BaZrSe2S (Pnma) by r2SCAN+rVV10 => cell volume per atom 26.2 Å³ per atom
WNbAlMgN4 (No. 156) by DFT-r2SCAN => cell volume per atom 9.7 Å³ per atom
CdZnSnSb2Se (P3m1) by r2SCAN+rVV10 => cell volume per atom 30.2 Å³ per atom
Ni6LaSi4 (No. 187) by DFT-r2SCAN => cell volume per atom 13.0 Å³ per atom